Computed values

KCu2TaS4 (P2) by HSE06 => calculated smallest valence-to-conduction band separation at the same k-point 3.10 eV